Simulation summary

| crystal | symmetry | case | theory | remark | substitutional energy [eV] |
|---|---|---|---|---|---|
| WCrO4 | Cmmm | Bi substituting for W, 1 in 4 | r²SCAN | not the ground state; doubtful: the cells may differ in a second way, such as a distortion that only some of them made, so their differences needn't come from the stated change | 3.32 |
| fluorite-type Sn₂Pt | Fm3̄m | Co_Pt defect, site fraction 1/8 | MACE-MPA-0 (machine-learned potential) | - | 1.13 |
| Mn₆ScGe₆ | P6/mmm | As_Ge defect (site 3 of 3), site fraction 1/18 | HSE06 | doubtful: it includes the strain energy of another functional's geometry | -0.51 |
| TaGe₂ | P3₂12 | Mo_Ta defect, site fraction 1/9 | LDA | doubtful: it includes the strain energy of another functional's geometry | 0.43 |